Relaxed structures from a DFT study of ZrF4 adsorbed on Al-terminated D023-ZrAl3(110)

They can include metastable forms and reference structures, such as a clean host or a free molecule. Learned potentials proposed many of the starting structures, and made any amorphous part.

A slab (Al66F4Zr19), relaxed in rev-vdW-DF2 with the first 48 atoms held:
89
Lattice="12.1265 0 0 -0.2084 12.1247 0 0 0 25" pbc="T T F"
Al 6.063 0 6
Al 0.993 1.01 6
Al 8.05 2.021 6
Al 2.979 3.031 6
Al 10.036 4.042 6
Al 4.966 5.052 6
Al -0.104 6.062 6
Al 6.952 7.073 6
Al 1.882 8.083 6
Al 8.938 9.094 6
Al 3.869 10.104 6
Al 10.925 11.114 6
Al 3.529 0.505 7.417
Zr 10.662 1.439 7.417
Zr 5.437 2.602 7.417
Al 0.444 3.537 7.417
Al 7.502 4.546 7.417
Zr 2.508 5.481 7.417
Zr 9.41 6.644 7.417
Al 4.416 7.579 7.417
Al 11.474 8.588 7.417
Zr 6.481 9.523 7.417
Zr 1.256 10.685 7.417
Al 8.389 11.62 7.417
Al 6.063 0 8.834
Al 0.993 1.01 8.834
Al 8.05 2.021 8.834
Al 2.979 3.031 8.834
Al 10.036 4.042 8.834
Al 4.966 5.052 8.834
Al -0.104 6.062 8.834
Al 6.952 7.073 8.834
Al 1.882 8.083 8.834
Al 8.938 9.094 8.834
Al 3.869 10.104 8.834
Al 10.925 11.114 8.834
Zr 3.451 0.581 10.25
Al 10.584 1.516 10.25
Al 5.515 2.525 10.25
Zr 0.522 3.46 10.25
Zr 7.423 4.623 10.25
Al 2.43 5.558 10.25
Al 9.488 6.567 10.25
Zr 4.495 7.502 10.25
Zr 11.396 8.665 10.25
Al 6.403 9.599 10.25
Al 1.334 10.608 10.25
Zr 8.467 11.543 10.25
Al 8.047 2.026 11.601
Al 10.031 4.044 11.601
Al -0.099 6.063 11.569
Al 1.885 8.09 11.582
Al 3.861 10.101 11.582
Al 5.855 12.12 11.569
Al 1.011 1.026 11.712
Al 2.985 3.032 11.692
Al 4.992 5.065 11.722
Al 6.94 7.047 11.722
Al 8.938 9.088 11.692
Al 10.909 11.096 11.712
Zr 5.459 2.577 13.048
Zr 2.515 5.507 13.034
Zr 9.435 6.622 13.048
Zr 6.455 9.515 13.034
Zr 10.647 1.454 13.054
Zr 1.243 10.698 13.072
Al 0.527 3.487 13.34
Al 8.442 11.538 13.342
Al 3.454 0.575 13.429
Al 7.502 4.546 13.432
Al 4.49 7.507 13.424
Al 11.402 8.661 13.429
Al -0.066 6.1 14.206
Al 1.886 8.101 14.234
Al 3.85 10.099 14.234
Al 5.817 12.086 14.205
Al 7.976 1.941 14.359
Al 10.114 4.116 14.359
Al 3.003 3.06 14.473
Al 5.004 5.05 14.539
Al 6.955 7.035 14.539
Al 8.91 9.069 14.473
Al 1.012 1.023 14.61
Al 10.913 11.095 14.61
Zr 10.504 1.593 15.965
F 8.415 1.699 16.202
F 10.362 3.679 16.202
F 0.442 1.493 16.376
F 10.435 11.655 16.376

A slab (Al66F4Zr19), relaxed in rev-vdW-DF2 with the first 48 atoms held:
89
Lattice="12.1265 0 0 -0.2084 12.1247 0 0 0 25" pbc="T T F"
Al 6.063 0 6
Al 0.993 1.01 6
Al 8.05 2.021 6
Al 2.979 3.031 6
Al 10.036 4.042 6
Al 4.966 5.052 6
Al -0.104 6.062 6
Al 6.952 7.073 6
Al 1.882 8.083 6
Al 8.938 9.094 6
Al 3.869 10.104 6
Al 10.925 11.114 6
Al 3.529 0.505 7.417
Zr 10.662 1.439 7.417
Zr 5.437 2.602 7.417
Al 0.444 3.537 7.417
Al 7.502 4.546 7.417
Zr 2.508 5.481 7.417
Zr 9.41 6.644 7.417
Al 4.416 7.579 7.417
Al 11.474 8.588 7.417
Zr 6.481 9.523 7.417
Zr 1.256 10.685 7.417
Al 8.389 11.62 7.417
Al 6.063 0 8.834
Al 0.993 1.01 8.834
Al 8.05 2.021 8.834
Al 2.979 3.031 8.834
Al 10.036 4.042 8.834
Al 4.966 5.052 8.834
Al -0.104 6.062 8.834
Al 6.952 7.073 8.834
Al 1.882 8.083 8.834
Al 8.938 9.094 8.834
Al 3.869 10.104 8.834
Al 10.925 11.114 8.834
Zr 3.451 0.581 10.25
Al 10.584 1.516 10.25
Al 5.515 2.525 10.25
Zr 0.522 3.46 10.25
Zr 7.423 4.623 10.25
Al 2.43 5.558 10.25
Al 9.488 6.567 10.25
Zr 4.495 7.502 10.25
Zr 11.396 8.665 10.25
Al 6.403 9.599 10.25
Al 1.334 10.608 10.25
Zr 8.467 11.543 10.25
Al 6.076 0.002 11.61
Al 8.057 2.033 11.566
Al 10.039 4.041 11.582
Al -0.104 6.06 11.582
Al 1.87 8.075 11.566
Al 3.867 10.092 11.61
Al 0.994 1.01 11.693
Al 2.98 3.031 11.693
Al 4.985 5.065 11.71
Al 6.938 7.067 11.72
Al 8.944 9.108 11.719
Al 10.912 11.095 11.71
Zr 5.467 2.598 13.027
Zr 9.426 6.628 13.034
Zr 1.26 10.656 13.028
Al 3.53 0.503 13.148
Zr 10.687 1.431 13.066
Zr 2.517 5.456 13.066
Zr 6.458 9.545 13.055
Al 7.458 4.608 13.39
Al 4.486 7.504 13.418
Al 11.411 8.63 13.39
Al 8.465 11.552 13.418
Al 0.563 3.419 13.498
Al 8.081 2.042 14.204
Al 10.062 4.038 14.229
Al -0.101 6.036 14.229
Al 1.861 8.051 14.204
Al 6.133 0.011 14.361
Al 3.858 10.033 14.361
Al 5.024 5.073 14.517
Al 6.959 7.07 14.529
Al 8.941 9.086 14.529
Al 10.904 11.055 14.517
Al 0.925 0.921 14.634
Al 3.067 3.099 14.633
Zr 3.527 0.504 15.878
F 5.621 0.364 16.163
F 3.497 10.538 16.163
F 1.481 0.601 16.423
F 3.397 2.549 16.422

A slab (Al66F4Zr19), relaxed in rev-vdW-DF2 with the first 48 atoms held:
89
Lattice="12.1265 0 0 -0.2084 12.1247 0 0 0 25" pbc="T T F"
Al 6.063 0 6
Al 0.993 1.01 6
Al 8.05 2.021 6
Al 2.979 3.031 6
Al 10.036 4.042 6
Al 4.966 5.052 6
Al -0.104 6.062 6
Al 6.952 7.073 6
Al 1.882 8.083 6
Al 8.938 9.094 6
Al 3.869 10.104 6
Al 10.925 11.114 6
Al 3.529 0.505 7.417
Zr 10.662 1.439 7.417
Zr 5.437 2.602 7.417
Al 0.444 3.537 7.417
Al 7.502 4.546 7.417
Zr 2.508 5.481 7.417
Zr 9.41 6.644 7.417
Al 4.416 7.579 7.417
Al 11.474 8.588 7.417
Zr 6.481 9.523 7.417
Zr 1.256 10.685 7.417
Al 8.389 11.62 7.417
Al 6.063 0 8.834
Al 0.993 1.01 8.834
Al 8.05 2.021 8.834
Al 2.979 3.031 8.834
Al 10.036 4.042 8.834
Al 4.966 5.052 8.834
Al -0.104 6.062 8.834
Al 6.952 7.073 8.834
Al 1.882 8.083 8.834
Al 8.938 9.094 8.834
Al 3.869 10.104 8.834
Al 10.925 11.114 8.834
Zr 3.451 0.581 10.25
Al 10.584 1.516 10.25
Al 5.515 2.525 10.25
Zr 0.522 3.46 10.25
Zr 7.423 4.623 10.25
Al 2.43 5.558 10.25
Al 9.488 6.567 10.25
Zr 4.495 7.502 10.25
Zr 11.396 8.665 10.25
Al 6.403 9.599 10.25
Al 1.334 10.608 10.25
Zr 8.467 11.543 10.25
Al 6.067 0.004 11.581
Al 8.053 2.017 11.585
Al 10.028 4.034 11.568
Al 12.018 6.051 11.603
Al 1.878 8.09 11.61
Al 3.872 10.116 11.569
Al 1.005 1.021 11.71
Al 2.966 3.026 11.718
Al 4.971 5.071 11.72
Al 6.945 7.053 11.712
Al 8.952 9.094 11.713
Al 10.913 11.099 11.708
Zr 5.456 2.595 13.037
Zr 6.487 9.523 13.041
Zr 1.272 10.693 13.02
Zr 10.672 1.398 13.08
Zr 2.487 5.508 13.053
Zr 9.424 6.615 13.056
Al 11.508 8.567 13.168
Al 3.48 0.577 13.391
Al 0.513 3.459 13.412
Al 7.432 4.608 13.423
Al 4.478 7.524 13.434
Al 8.478 11.531 13.444
Al 6.074 0 14.23
Al 8.051 2.002 14.236
Al 10.014 3.994 14.204
Al 3.882 10.132 14.205
Al 12.02 5.964 14.356
Al 1.937 8.119 14.374
Al 1.042 1.024 14.523
Al 2.986 3.037 14.528
Al 4.96 5.055 14.534
Al 6.935 7.069 14.536
Al 8.916 9.062 14.522
Al 10.971 11.1 14.687
F 11.796 6.37 16.143
F 1.326 8.443 16.112
Zr 11.307 8.464 16.069
F 11.407 10.566 16.438
F 10.068 8.196 17.506

A slab (Al66F4Zr19), relaxed in rev-vdW-DF2 with the first 48 atoms held:
89
Lattice="12.1265 0 0 -0.2084 12.1247 0 0 0 25" pbc="T T F"
Al 6.063 0 6
Al 0.993 1.01 6
Al 8.05 2.021 6
Al 2.979 3.031 6
Al 10.036 4.042 6
Al 4.966 5.052 6
Al -0.104 6.062 6
Al 6.952 7.073 6
Al 1.882 8.083 6
Al 8.938 9.094 6
Al 3.869 10.104 6
Al 10.925 11.114 6
Al 3.529 0.505 7.417
Zr 10.662 1.439 7.417
Zr 5.437 2.602 7.417
Al 0.444 3.537 7.417
Al 7.502 4.546 7.417
Zr 2.508 5.481 7.417
Zr 9.41 6.644 7.417
Al 4.416 7.579 7.417
Al 11.474 8.588 7.417
Zr 6.481 9.523 7.417
Zr 1.256 10.685 7.417
Al 8.389 11.62 7.417
Al 6.063 0 8.834
Al 0.993 1.01 8.834
Al 8.05 2.021 8.834
Al 2.979 3.031 8.834
Al 10.036 4.042 8.834
Al 4.966 5.052 8.834
Al -0.104 6.062 8.834
Al 6.952 7.073 8.834
Al 1.882 8.083 8.834
Al 8.938 9.094 8.834
Al 3.869 10.104 8.834
Al 10.925 11.114 8.834
Zr 3.451 0.581 10.25
Al 10.584 1.516 10.25
Al 5.515 2.525 10.25
Zr 0.522 3.46 10.25
Zr 7.423 4.623 10.25
Al 2.43 5.558 10.25
Al 9.488 6.567 10.25
Zr 4.495 7.502 10.25
Zr 11.396 8.665 10.25
Al 6.403 9.599 10.25
Al 1.334 10.608 10.25
Zr 8.467 11.543 10.25
Al 6.064 0.005 11.57
Al 8.057 2.024 11.582
Al 10.034 4.034 11.582
Al 12.017 6.062 11.569
Al 1.887 8.08 11.6
Al 3.871 10.1 11.6
Al 1.008 1.028 11.712
Al 2.98 3.036 11.692
Al 4.978 5.077 11.722
Al 6.927 7.06 11.722
Al 8.933 9.093 11.692
Al 10.907 11.098 11.712
Zr 5.463 2.609 13.034
Zr 2.483 5.502 13.048
Zr 9.403 6.618 13.034
Zr 6.458 9.547 13.048
Zr 10.674 1.427 13.073
Zr 1.271 10.67 13.055
Al 3.476 0.586 13.342
Al 11.391 8.638 13.342
Al 0.515 3.464 13.429
Al 7.428 4.618 13.425
Al 4.415 7.579 13.431
Al 8.463 11.549 13.429
Al 6.1 0.038 14.206
Al 8.067 2.025 14.235
Al 10.031 4.023 14.235
Al 11.984 6.024 14.206
Al 1.804 8.008 14.359
Al 3.941 10.183 14.359
Al 3.007 3.056 14.474
Al 4.963 5.09 14.54
Al 6.913 7.075 14.54
Al 8.914 9.065 14.474
Al 1.004 1.03 14.61
Al 10.905 11.102 14.61
Zr 1.412 10.53 15.964
F 1.556 8.442 16.202
F 3.502 10.421 16.203
F 1.483 0.466 16.377
F 11.475 10.632 16.376

A slab (Al66F4Zr19), relaxed in rev-vdW-DF2 with the first 48 atoms held:
89
Lattice="12.1265 0 0 -0.2084 12.1247 0 0 0 25" pbc="T T F"
Al 6.063 0 6
Al 0.993 1.01 6
Al 8.05 2.021 6
Al 2.979 3.031 6
Al 10.036 4.042 6
Al 4.966 5.052 6
Al -0.104 6.062 6
Al 6.952 7.073 6
Al 1.882 8.083 6
Al 8.938 9.094 6
Al 3.869 10.104 6
Al 10.925 11.114 6
Al 3.529 0.505 7.417
Zr 10.662 1.439 7.417
Zr 5.437 2.602 7.417
Al 0.444 3.537 7.417
Al 7.502 4.546 7.417
Zr 2.508 5.481 7.417
Zr 9.41 6.644 7.417
Al 4.416 7.579 7.417
Al 11.474 8.588 7.417
Zr 6.481 9.523 7.417
Zr 1.256 10.685 7.417
Al 8.389 11.62 7.417
Al 6.063 0 8.834
Al 0.993 1.01 8.834
Al 8.05 2.021 8.834
Al 2.979 3.031 8.834
Al 10.036 4.042 8.834
Al 4.966 5.052 8.834
Al -0.104 6.062 8.834
Al 6.952 7.073 8.834
Al 1.882 8.083 8.834
Al 8.938 9.094 8.834
Al 3.869 10.104 8.834
Al 10.925 11.114 8.834
Zr 3.451 0.581 10.25
Al 10.584 1.516 10.25
Al 5.515 2.525 10.25
Zr 0.522 3.46 10.25
Zr 7.423 4.623 10.25
Al 2.43 5.558 10.25
Al 9.488 6.567 10.25
Zr 4.495 7.502 10.25
Zr 11.396 8.665 10.25
Al 6.403 9.599 10.25
Al 1.334 10.608 10.25
Zr 8.467 11.543 10.25
Al 8.047 2.02 11.636
Al 10.044 4.045 11.572
Al -0.102 6.067 11.583
Al 1.884 8.088 11.584
Al 3.861 10.101 11.577
Al 5.846 12.12 11.585
Al 1.012 1.029 11.71
Al 2.971 3.024 11.717
Al 4.981 5.062 11.721
Al 6.93 7.061 11.717
Al 8.938 9.088 11.693
Al 10.928 11.118 11.687
Zr 10.662 1.477 13.009
Zr 5.447 2.591 13.048
Zr 2.497 5.503 13.038
Zr 9.403 6.647 13.056
Zr 6.464 9.538 13.06
Zr 1.238 10.695 13.072
Al 8.474 11.567 13.186
Al 3.447 0.579 13.398
Al 0.507 3.502 13.387
Al 7.441 4.59 13.438
Al 4.464 7.529 13.406
Al 11.345 8.718 13.489
Al 6.028 0.01 14.207
Al 10.051 4.054 14.215
Al 12.017 6.091 14.228
Al 1.854 8.09 14.232
Al 3.843 10.106 14.225
Al 8.063 2.009 14.418
Al 1.011 1.077 14.516
Al 2.97 3.038 14.526
Al 4.963 5.06 14.529
Al 6.903 7.03 14.519
Al 8.854 8.959 14.637
Al 10.973 11.242 14.618
Zr 8.174 11.485 16.032
F 8.377 1.486 16.204
F 10.291 11.556 16.323
F 8.768 9.44 16.404
F 6.749 11.276 17.295
